First-principles data

With r2SCAN, we obtain for a neutral vacant Se site (VSe) (site 6 of 8) in HgZnSe2 (P3m1) (supercell size: 48 atoms, reference: pure elements) a defect formation enthalpy ΔHf of 2.12 eV. With optPBE-vdW, we obtain for As at the Si position (AsSi) (next to 3 Co and 1 Ni) in TaCoNiSi3 (R3m) (1 of 12 replaced) an electronic density of states near the Fermi level (within about 0.4 eV) of 0.359 states/eV per atom. Calculations on Ge substituting for Al in Pt3Al (Pm-3m) (1 in 8) with PBEsol yield an electronic density of states near the Fermi level (within about 0.4 eV) of 0.554 states/eV per atom. Calculations on a (110)-oriented slab of Ca2Sn2AsP (approx. thickness 12 Å, Sr instead of the outermost Ca) with PBEsol yield a work function φ of 3.61 eV.